First-principles data

When the B_i-N_i defect pair in Cu (space group Fm-3m, cubic) (108-site supercell, B–N distance 4.35 Å, no shared host neighbors, B coordinated by 6 Cu and N by 6 Cu) is calculated with DFT-r2SCAN, the relaxation volume difference ΔΩ_rel (pair minus sum of isolated defects) is -0.2 Å^3, the largest displacement among the host lattice atoms is 0.18 Å, the Bader charge on B is -0.24 e, the minimum B-Cu distance is 1.94 Å, the Bader charge on N is -1.20 e and the minimum N-Cu distance is 1.92 Å.